gaseous Ti(iPr)Cl3, name: trichloro(isopropyl)titanium by ωB97X-D3(BJ) → vibrational zero-point energy 2.646 eV
gaseous Si(NH2)⁻, triplet, anion of: amidosilicon by ωB97X-D3(BJ) (remark: a ground state's spin is unsure; the ion is at best metastable) → vibrational zero-point energy 0.656 eV
gaseous MoSF2, name: difluorosulfidomolybdenum by ωB97X-D3(BJ) → vibrational zero-point energy 0.148 eV
gaseous TiMe2⁺, doublet, cation of: dimethyltitanium by ωB97X-D3(BJ) → vibrational zero-point energy 1.844 eV
gaseous GeH2(CF3), name: dihydrido(trifluoromethyl)germanium by ωB97X-D3(BJ) → vibrational zero-point energy 0.772 eV, lowest harmonic wavenumber ν̃_min 111 cm⁻¹, highest normal-mode frequency (harmonic) 2184 cm⁻¹
gaseous SO(OH)2⁻, doublet, in loosely held pieces, anion of: sulfurous acid by ωB97X-D3(BJ) → vibrational zero-point energy 0.851 eV, lowest harmonic wavenumber ν̃_min 65 cm⁻¹, highest normal-mode frequency (harmonic) 3731 cm⁻¹
gaseous TaF5(SMe2)⁻, doublet, anion of: (dimethyl sulfide)pentafluorotantalum by ωB97X-D3(BJ) → vibrational zero-point energy 2.381 eV
gaseous TeH(SMe)⁺, doublet, cation of: hydrido(methanethiolato)tellurium by ωB97X-D3(BJ) → vibrational zero-point energy 1.263 eV, lowest harmonic wavenumber ν̃_min 107 cm⁻¹, highest normal-mode frequency (harmonic) 3198 cm⁻¹
gaseous GaHI2⁻, doublet, anion of: hydridodiiodogallium by ωB97X-D3(BJ) → vibrational zero-point energy 0.201 eV
gaseous B(SiCl3)Cl2, name: dichloro(trichlorosilyl)borane by ωB97X-D3(BJ) → vibrational zero-point energy 0.353 eV, lowest harmonic wavenumber ν̃_min 2 cm⁻¹, highest normal-mode frequency (harmonic) 983 cm⁻¹
gaseous In(NH2)2, name: diamidoindium by ωB97X-D3(BJ) → vibrational zero-point energy 1.337 eV, lowest harmonic wavenumber ν̃_min 126 cm⁻¹, highest normal-mode frequency (harmonic) 3643 cm⁻¹
gaseous Co(O2CH)2, name: bis(formato)cobalt by ωB97X-D3(BJ) → vibrational zero-point energy 1.292 eV